Simulation summary

PBE0-D3(BJ) on r²SCAN+rVV10 geometries gives the reaction Si-CH3 + NH3 → Si-NH2 + CH4 of one molecule with one Si-CH3 bond in organosilicate glass (SiCOH) with two methyl groups to three Si (modelled as Si27C18O45H54) (at one 1.83 Å bond picked for a low transition state, with the attacked Si bonded to 3 O and 1 C, and the leaving C to 3 H and 1 Si at angles of 110°, 110° and 113° to the bond) (remark: the glass is a bond-switching model) a calculated supercell bandgap at the Γ point prior to insertion of the molecule of 7.91 eV, a calculated reactant-state energy gap of the cell at the Gamma point (molecule alongside) of 7.09 eV, a calculated E_g (Γ point, TS) of 5.59 eV and a calculated Γ-point band gap of the product supercell of 6.90 eV. r²SCAN+rVV10 predicts that the reaction Si-N + HF → Si-F + H-N of one molecule with one Si-N bond in amorphous SiOCN with 11% H (modelled as Si40O40N18C10H14) (at one 1.73 Å bond picked for a low transition state, with the attacked Si bonded to 3 O and 1 N, and the leaving N to 1 H and 2 Si at angles of 116° and 116° to the bond) (remark: the glass is a bond-switching model; the highest of 2 saddles) has a calculated E_g (Γ point, TS) of 4.39 eV. PBE0-D3(BJ) on r²SCAN+rVV10 geometries predicts that the reaction Si-O + HF → Si-F + H-O of one molecule with one Si-O bond in a-SiO_x with x = 1.75 (simulation cell: Si40O70) (at one 1.63 Å bond picked for a low transition state, with the attacked Si bonded to 4 O, and the leaving O to 2 Si at an angle of 119° to the bond) (remark: the glass is a bond-switching model; the attacked bond doesn't fully break) has a calculated E_g (Γ point, TS) of 6.78 eV and a calculated Γ-point band gap of the product supercell of 6.73 eV. PBE0-D3(BJ) on r²SCAN+rVV10 geometries predicts that the reaction Si-H + HF → Si-F + H2 of one molecule with one Si-H bond in a-SiCN:H with 39 at.% H (modeled as Si36N22C28H54) (at one 1.5 Å bond picked as typical, with the attacked Si bonded to 1 H, 1 N and 2 C, and the leaving H to 1 Si) (remark: the glass is a bond-switching model) has a calculated supercell bandgap at the Γ point prior to insertion of the molecule of 5.46 eV, a calculated reactant-state energy gap of the cell at the Gamma point (molecule alongside) of 5.45 eV, a calculated E_g (Γ point, TS) of 5.35 eV and a calculated Γ-point band gap of the product supercell of 5.45 eV.